Q: What does HSE06 on r2SCAN geometries give for a Ga atom (bonded to 4 O; 2.46 Å from the defect) at interstitial H (charge +1; as a hydroxyl; nearest metals Zn at 2.4 Å, Ga at 2.5 Å, Zn at 2.7 Å, Zn at 3.3 Å and Zn at 3.3 Å) in amorphous InGaZnO4 of low density (4.75 g/cm³) (remark: such values missed their lab check; a learned potential made the glass; includes a lasting rearrangement of the glass)?
A: The quadrupole coupling C_Q of ⁷¹Ga is 21.3 MHz.